Simulation summary

## amorphous Se-Sb-Ge (40 at.% Sb and 8 at.% Ge, balance Se)
r²SCAN with HSE06's shift results
remark: a learned potential made the glass; this method failed a lab check: Tauc gap, between like materials
theoretical Tauc gap: 0.936 eV